Calculated properties

crystal	symmetry	functional	result
C<sub>2</sub>H<sub>7</sub>AsO<sub>2</sub>	C2/c	r²SCAN+rVV10	NN H–O separation 1.03 angstrom; NN C–H separation 1.09 angstrom; NN As–O separation 1.67 angstrom
C<sub>16</sub>H<sub>14</sub>N<sub>4</sub>O	P2<sub>1</sub>	r²SCAN+rVV10	⟨V<sub>Bader</sub>⟩(C) 11.2 Å³; ⟨V<sub>Bader</sub>⟩(H) 6.1 Å³; ⟨V<sub>Bader</sub>⟩(O) 14.4 Å³; ⟨V<sub>Bader</sub>⟩(N) 12.1 Å³